First-principles data

| formula | space group | method | E$_f$ [eV/atom] |
|---|---|---|---|
| Pt3CrTe8 | C2/m | r²SCAN+rVV10 | -0.4 |
| (H3O)Ga(H5O2)F5·2H2O | Pc | r²SCAN+rVV10 | -1.5 |
| Sc6CoP2 | P-62m | r²SCAN | -0.8 |
| LaZnIn | P63mc | r²SCAN | -0.6 |
| Ca$_2$YbBN$_3$ | P4/mmm | r²SCAN | -1.3 |
| AmMg$_2$FeH$_8$ | P$\bar{3}$m1 | r²SCAN | -0.4 |
| TaMoPt$_2$ | I4/mmm | r²SCAN | -0.5 |
| Sr$_2$Ti$_2$O$_5$ | Pbam | r²SCAN+U | -3.2 |
| Rb$_3$NdHo$_2$Te$_6$ | C2/m | r²SCAN+rVV10 | -1.6 |
| Rb$_3$Nb$_2$Br$_9$ | P6$_3$/mmc | r²SCAN+rVV10 | -1.5 |
| Ta3Ru2Pt | Cmmm | r²SCAN | -0.4 |
| C$_{30}$H$_{38}$S$_{12}$ | P$\bar{1}$ | r²SCAN+rVV10 | 0.0 |
| K2PuAs2O6 | C2/m | r²SCAN | -2.1 |
| La$_3$YCu$_2$O$_8$ | P4mm | r²SCAN | -2.9 |
| CsK$_2$P$_2$ | C2/m | r²SCAN+rVV10 | -0.5 |
| Hf$_3$N$_4$ | R$\bar{3}$m | r²SCAN | -1.8 |